{"compound": "CeMnFeB6", "space_group": "C2/m", "method": "DFT-HSE06", "calculated energy gap [eV]": 0.0}
{"compound": "tetragonal Be2 Mg1 P2", "space_group": "P-4m2, #115", "method": "DFT-r2SCAN", "bulk modulus B [GPa]": 80}
{"compound": "SrTiSi4N7", "space_group": "P63mc", "method": "DFT-r2SCAN", "elastic shear modulus [GPa]": 117, "E [GPa]": 295}
{"compound": "orthorhombic La1 S6 Sb1 Ti1", "space_group": "Cmc21, #36", "method": "r²SCAN+rVV10", "heat of formation [eV/atom]": -1.2}
{"compound": "rhombohedral F12 K2 Rb2 Si1 Ti1", "space_group": "R-3m, #166", "method": "DFT-HSE06", "calculated energy gap [eV]": 7.1}
{"compound": "tetragonal Al13 Fe2 Nb5", "space_group": "I4/m, #87", "method": "DFT-PBEsol", "maximum atomic magnetic moment μ_max [Bohr magnetons]": 2.38, "magnetization [T]": 0.00, "absolute DOS spin polarization at EF [%]": 0.00, "energy change from FM to the most stable non-FM ordering [meV per magnetic atom]": -106}
{"compound": "orthorhombic Mo2 N4 Zr1", "space_group": "Pnnm, #58", "system": "ISPIN = 1", "method": "DFT-r2SCAN", "crystallographic density Dx [g/cm³]": 7.07, "cohesive energy [eV/atom]": 6.23, "total DOS at the Fermi energy [per eV per atom]": 0.024}
{"compound": "monoclinic Nb2 Se5", "space_group": "P21/m, #11", "method": "r²SCAN+rVV10", "remark": "the magnetic order is undecided", "total magnetic moment per atom [Bohr magnetons per atom]": 0.1}
{"compound": "hexagonal Fe1 Li4 O11 Rh5", "space_group": "P63/mmc, #194", "method": "r²SCAN+U", "noncollinear (NCL) energy gain ΔE vs. the lowest collinear (CL) state [meV per magnetic atom]": 0.0, "noncollinear stabilization energy with the crystal structure held fixed [meV per magnetic atom]": 0.0, "energy gain of noncoplanar order over the lowest coplanar or collinear state [meV per magnetic atom]": 0.0, "stabilisation energy of the lowest-energy order found (collinear or non-collinear) with respect to the candidate's own magnetic order [meV per magnetic atom]": 0.0, "net magnetic moment per magnetic atom with unconstrained spin directions [Bohr magnetons]": 0.00, "magnetisation with non-collinear order allowed [T]": 0.00}
{"compound": "Ge2SiS6", "space_group": "Pna21", "method": "r²SCAN+rVV10", "heat of formation [eV/atom]": -0.5}
{"compound": "monoclinic zirconium oxide (ZrO2)", "space_group": "C2/m, #12", "system": "(110)-oriented surface", "method": "DFT-r2SCAN", "surface energy [J/m2]": 0.9, "measured": "ZrO2 (amorphous): mean surface energy 0.7 J/m² (surface enthalpy, derived from calorimetric data)"}
{"compound": "tetragonal Cr2 In1 Nb3", "space_group": "P42/mmc, #131", "method": "DFT-r2SCAN", "heat of formation [eV/atom]": 0.1}
{"compound": "orthorhombic Cu1 Ir1 O2", "space_group": "Pmmm, #47", "method": "DFT-r2SCAN", "remark": "the magnetic order is undecided", "maximum atomic magnetic moment μ_max [Bohr magnetons]": 0.40, "magnetization [T]": 0.00, "absolute DOS spin polarization at EF [%]": 0.00, "energy change from FM to the most stable non-FM ordering [meV per magnetic atom]": -4}
{"compound": "tetragonal As1 La1 Mn1 Te1", "space_group": "I-4m2, #119", "method": "DFT-HSE06", "calculated energy gap [eV]": 0.4}
{"compound": "orthorhombic Mo1 N2 Y1", "space_group": "Pnma, #62", "method": "DFT-r2SCAN", "heat of formation [eV/atom]": -1.3}
{"compound": "monoclinic La2 N2 S2 Si1", "space_group": "P21/c, #14", "method": "r²SCAN+rVV10", "atomic volume [Å3/atom]": 20}